At the PBEsol on r2SCAN geometries level, Mo on the Al site in Al₃Ni₂ (space group P3̄m1) (the lowest of the inequivalent sites, rich limits set by the pure elements or spontaneous vacancies, ignoring other compounds) (remark: not checked against measurements) shows a heat of solution of bulk molybdenum at the Ni-rich limit of 1.34 eV and a heat of solution of bulk molybdenum at the Al-rich limit of 2.38 eV.
According to PW6B95-D3(BJ)//ωB97X-D3(BJ), the gas-phase ligand exchange SiH2I2 + Al(N(CH3)2)3 → SiHI2N(CH3)2 + AlH(N(CH3)2)2 (remark: not checked against measurements; the saddle lies below the separated products; part of the path wasn't followed, so the barrier may be higher; a far lower saddle may exist) has a relative enthalpy ΔH of the singlet TS at 298 K (separated reactants as zero) of -13.3 kJ mol⁻¹.
At the harmonic transition-state theory on rev-vdW-DF2 level, the surface reaction RhCl(PF₃)₂_ads → Rh(PF₃)₂_ads + Cl_ads on Rh(111) with 10.2 × 10¹⁴ cm⁻² of preadsorbed O (1.57 nm² cell) (remark: this method missed its lab check on clean surfaces' barriers; the barrier may be too high, as the path starts above the reactants' lowest state; may be too fast, as any rise to the separated fragments isn't counted) shows a log10 kf(200 °C) in s⁻¹ of 4.6, a log10 kf(300 °C) in s⁻¹ of 6.1, a log10 kf(400 °C) in s⁻¹ of 7.1 and a log10 γ (reaction probability per gas-phase collision with the surface, no blocking by the layer, 300 °C) of 0.0.
According to DD-r2SCAN, C on the O site in bixbyite In₂O₃ (net spin 0 μB at charge +6 and 1 μB at charge +5) (remark: it has rearranged away from the named sites; one charge is never the lowest (negative U); an unsure charge correction; from an extrapolated curve; such values missed their lab check) has a reorganisation energy λ for q = +5, starting at the q = +6 equilibrium geometry of 0.57 eV and a Huang–Rhys factor on the q = +5 potential energy surface, starting from the q = +6 structure of 22.
According to G0W0@ωB97X-D3(BJ)//ωB97X-D3(BJ), gaseous Mn(OAc)2 (name: bis(acetato)manganese) (remark: not checked against measurements) has an ionization energy of occupied level 7, counted from the highest, degenerate levels grouped of 12.2 eV, an ionization energy of occupied level 8, counted from the highest, degenerate levels grouped of 12.7 eV, an ionization energy of occupied level 9, counted from the highest, degenerate levels grouped of 12.8 eV, an ionization energy of occupied level 10, counted from the highest, degenerate levels grouped of 13.0 eV, an ionization energy of occupied level 11, counted from the highest, degenerate levels grouped of 13.9 eV and an ionization energy of occupied level 12, counted from the highest, degenerate levels grouped of 14.2 eV.
According to DFT-r2SCAN, an extra Mo atom in amorphous ZrSiO4 (charge 0, mean over cells' lowest sites) (remark: not checked against measurements; a learned potential made the glass) has a solution energy referenced to bulk Mo of 3.49 eV and a solution energy relative to a free Mo atom of -2.13 eV.
According to ωB97M-V//r2SCAN+rVV10, Ru(EtCp)2 adsorbed on bare Si0.5Ge0.5(100), with buckled dimers (p(2×2)) (coverage 0.82 per nm², intact) (remark: the same calculation in r2SCAN+rVV10 missed its lab check; partly dissociated, with a bond stretched by over 18%; one random arrangement of the alloy) has an adsorption energy, defined as E(adsorbate/surface) − E(surface) − E(free adsorbate) of -1.54 eV.
At the RPBE at r2SCAN's lattice level, Sn on the Ga site adjacent to S on the As site in zinc-blende GaAs (space group F4̄3m) (charge 0, C3v symmetry) (remark: the structure may be metastable in r2SCAN) shows an average distance between the defect S and its 3 neighbouring Ga atoms in a supercell of 64 lattice sites sampled at a single k-point of 2.378 Å.
According to r2SCAN on HSE06 geometries, Hf on the Al site adjacent to C on the O site in alpha-Al₂O₃ (space group R3̄c) (charge 0, spin 1/2, about C1 symmetry, nucleus: O with 3 Al at 1.84 to 1.99 Å and 1 Hf at 2.06 Å, 4.05 Å from the atom with the most spin) has an electric quadrupole interaction constant eQV_zz/h of O-17 of 2.17 MHz and a spin-up minus spin-down electron count in the atom's Voronoi cell of 0.027 electrons.
According to r2SCAN on HSE06 geometries, Ge on the Ga site adjacent to Ca on the Ga site in monoclinic Ga₂O₃ (charge +1, spin 1/2, on the Ga site with 4 O at a mean 1.84 Å and the Ga site with 6 O at a mean 2.00 Å, about C1 symmetry, nucleus: O with 3 Ga at 1.84 to 1.96 Å, 2.81 Å from the atom with the most spin) has an electric quadrupole interaction constant eQV_zz/h of O-17 of 3.55 MHz and a spin-up minus spin-down electron count in the atom's Voronoi cell of 0.090 electrons.
At the LAK on r2SCAN geometries level, Pmc2₁ MgZnO₂ with an Cl-for-O substitution level of 1.56% (6.6×10²⁰ cm⁻³) (ordered alloy, periodic array of neutral dopants, site beside 2 Mg and 2 Zn, at the undoped r2SCAN lattice, site symmetry m, no spin-orbit coupling) (remark: the same calculation in HSE06 missed its lab check; another form is close in energy, and other methods may prefer it) shows a computed Δ(EC − EV) of the pristine host with the same density n of jellium-compensated electrons of -0.004 eV, an absorption-edge blueshift for the pristine host with as many added electrons and a uniform compensating background of 0.742 eV, a conductivity effective mass of the undoped host with an equal electron concentration in jellium of 0.440 m_e and an unscreened plasma energy ħω_p of the undoped host at the same electron density in jellium of 1.44 eV.
At the transition-state theory on ωB97M-V//r2SCAN+rVV10 level, the reaction O-H* + TiCl4 → O-TiCl3* + HCl (first ligand exchange) on GaN(0001) with three quarters of the topmost Ga atoms bearing OH and the remaining quarter bearing H₂O (1.05 nm² cell) (remark: r2SCAN+rVV10 missed its lab check on barriers; a higher saddle may lie on the way; other bonds change too; the polar slab has an unscreened field; the saddle may be that of another motion) shows a log10 of the gas-surface reaction rate in s⁻¹ per free site at a reactant gas pressure of 1 Torr and 300 °C of 0.7, a log10 of the gas-surface reaction rate in s⁻¹ per free site at a reactant gas pressure of 1 Torr and 400 °C of 0.8, a log10 of the surface reaction rate constant in s⁻¹, starting from the adsorbed state, at 100 °C of -5.0, a log10 of the surface reaction rate constant in s⁻¹, starting from the adsorbed state, at 200 °C of -1.0, a log10 of the surface reaction rate constant in s⁻¹, starting from the adsorbed state, at 300 °C of 1.6 and a log10 of the surface reaction rate constant in s⁻¹, starting from the adsorbed state, at 400 °C of 3.5.